Computed values

With r2SCAN+rVV10 with HSE06 band edges, we obtain for R-3c Ba3W2O9(11-20) on I4/mcm KInTe2(211) a valence band lineup (Ba3W2O9 measured from KInTe2) of -2.17 eV and a conduction band lineup (Ba3W2O9 measured from KInTe2) of 1.14 eV.
Calculations on a film of hexagonal boron nitride (0001) on cubic germanium(110), fit 3 with r2SCAN+rVV10 with HSE06 band edges yield a valence band lineup (BN measured from Ge) of -2.51 eV and a conduction band lineup (BN measured from Ge) of 2.33 eV.